Simulation summary

1. trigonal GeSSe (space group P3̄m1): rVV10 formation energy per atom -0.2 eV per atom
2. rhombohedral Bi₃GaAl₂Rb₃H₃ (space group R3): r²SCAN+D3(BJ) (remark: doubtful: it includes the strain energy of another functional's geometry) formation energy per atom -0.4 eV per atom
3. orthorhombic titanium molybdenum silicide (Ti₃MoSi₂) (space group Fmm2): HSE06 formation energy per atom -0.7 eV per atom
4. ZrTi3Si4 (space group Pm): rMS-RPBEl formation energy per atom -0.8 eV per atom
5. tetragonal intermetallic NbZn₂Ag (space group P4/mmm): r2SCAN formation energy per atom -0.1 eV per atom
6. tetragonal ordered W₀.₅Mo₀.₅Si₂ (space group P4/mmm): PBEsol formation energy per atom -0.5 eV per atom
7. trirutile Ta₂ZnO₆: r²SCAN+D3(BJ) (remark: doubtful: it includes the strain energy of another functional's geometry) formation energy per atom -2.8 eV per atom
8. MgSeO4 (space group Pmn21): r2SCAN formation energy per atom -1.6 eV per atom [measured: MgSeO4 (phase not stated): formation enthalpy -971.32 kJ/mol (powder, 298.15 K, solution calorimetry)]
9. tetragonal copper titanium arsenide (CuTi₂As₃) (space group P4̄m2): rSCAN formation energy per atom -0.6 eV per atom
10. tetragonal lanthanum iridium copper carbide (La₂IrCuC) (space group P4/mmm): r2SCAN formation energy per atom -0.4 eV per atom
11. monoclinic hafnium zirconium vanadium nitride (HfZr₂VN₄) (space group P2/m): HSE06 formation energy per atom -1.7 eV per atom
12. hexagonal Hf₄AsGaN₂ (space group P6̄m2): PBEsol formation energy per atom -1.3 eV per atom
13. PdNiSi2 (space group Pmc21): rev-vdW-DF2 formation energy per atom -0.5 eV per atom
14. tetragonal intermetallic Sc₃ZnAlIn (space group I4/mmm): r2SCAN formation energy per atom -0.5 eV per atom
15. LiZrPtIn (space group F-43m): r2SCAN formation energy per atom -0.9 eV per atom
16. BaAg2SiS3Se (space group Cm): r²SCAN+D3(BJ) (remark: doubtful: it includes the strain energy of another functional's geometry) formation energy per atom -1.1 eV per atom
17. tetragonal intermetallic TiNiCu (space group I4mm): PBEsol formation energy per atom -0.3 eV per atom
18. orthorhombic intermetallic Zn₂Al (space group Cmmm): HSE06 formation energy per atom 0.0 eV per atom
19. trigonal hafnium titanium platinum selenide (HfTiPtSe₆) (space group P3m1): rVV10 formation energy per atom -0.9 eV per atom
20. FrSr2F5 (space group I4/mmm): r²SCAN+SOC formation energy per atom -3.7 eV per atom
21. hexagonal TiSiC₂ (space group P6₃mc): RPA@r²SCAN formation energy per atom -0.1 eV per atom
22. tetragonal GaHgCdAgTe₄ (space group I4̄): LDA formation energy per atom -0.2 eV per atom
23. rhombohedral ordered Mg₀.₈Cd₀.₂Se (space group R3m): PBEsol formation energy per atom -1.1 eV per atom
24. Sc2GeS4 (space group R-3m): LDA formation energy per atom -0.9 eV per atom